- Li2N2Si (I-42d): r2SCAN meta-GGA K0 114 GPa
- AlCrO3 (R3c), (11-23) surface: r2SCAN meta-GGA (remark: may be polar) surface energy σ 2.09 J/m2
- Al4C4Ti (P-3m1): r2SCAN meta-GGA calculated density 3.39 g/cc, energy above the convex hull of competing phases 63 meV atom⁻¹, crystal binding energy relative to isolated atoms 5.83 eV per atom, Fermi-level density of states 0.17 per eV per atom
- O7SeV2 (P2_12_12_1): HSE06 hybrid DFT calculated Eg (direct) 4.27 eV, calculated band gap with SOC 4.25 eV
- hexagonal N3W2, (0001) slab: RPBE ΔE_H (RPBE) -1.41 eV
- FeMn3Os4 (P4/mmm): r2SCAN meta-GGA enthalpy of formation -0.02 eV per atom
- NiPt3Ru3 (Pnma): r2SCAN meta-GGA mean atomic volume 14.0 Å3/atom
- LiO3V (Pca2_1): r2SCAN+U enthalpy of formation -2.41 eV per atom